Q: What does r2SCAN give for Ta19Nb4Bi2 (space group P4/mmm)?
A: The density ρ is 14.52 g/cm3, the energy relative to competing phases is 24 meV per atom, the cohesive energy Ec is 7.26 eV atom⁻¹ and the total density of states (TDOS) at EF is 1.12 per eV per atom.

Q: What does r2SCAN give for Ta₂₄BeBa₅O₆₆ (space group P3, trigonal)?
A: The volume per atom is 13.3 A^3/atom.

Q: What does r²SCAN+U give for Al₂Ni₅O₈ (space group C2/m, monoclinic)?
A: The volume per atom is 9.3 A^3/atom.

Task: estimate the r²SCAN+rVV10 result for ZrTe4 (space group P4/mcc).
Answer: magnetization M 0.00 Bohr magnetons per atom